## LuGeNO2 [Imma]
MACE-MPA-0+D3(BJ) (machine-learned potential) results
lowest zone-center optical phonon frequency (negative if imaginary): -115.0 cm^-1

## Al₂Ag₂La [I4/mmm, tetragonal], +3% uniaxial strain along [110]
HSE06 hybrid DFT results
lowest zone-center optical phonon frequency (negative if imaginary): 49.21 cm^-1